DFT (PBEsol) run on AsRu2SiY (I4mm) finished: lowest zone-centre optic mode frequency (negative when imaginary) = 131.8 1/cm, 300 K lattice-scattering resistivity in the basal plane = 18.96 micro-ohm cm, phonon-limited electrical resistivity ρ_c at 300 K = 8.233 micro-ohm cm, electron-phonon coupling constant λ = 0.241, mean free path of electrons at 300 K = 11.22 nm